Simulation summary

Crystal, Space group, System, Functional, Displacement of Si from the lattice site [Å]
zinc-blende AlAs, -, "silicon incorporated on the arsenic sublattice, charge state -1", DFT-r2SCAN, 0.00
cubic BAs, F-43m, "Si on As's site, charge -1", DFT-r2SCAN, 0.00
zinc-blende InAs, F-43m, "Si on In's site, charge +1", DFT-r2SCAN, 0.00
zinc-blende GaP, F-43m, "silicon incorporated on the phosphorus sublattice, charge state -1", DFT-r2SCAN, 0.00
rutile GeO2, P42/mnm, "Si on Ge's site, neutral", DFT-r2SCAN, 0.00
monoclinic HfO2, -, "silicon incorporated on the hafnium sublattice, neutral, Si relaxed off-center", DFT-r2SCAN, 0.51
α-Al2O3, R-3c, "silicon incorporated on the aluminum sublattice, charge state -1", DFT-r2SCAN, 0.32
zinc-blende InP, -, "silicon incorporated on the indium sublattice, charge state +1", DFT-r2SCAN, 0.00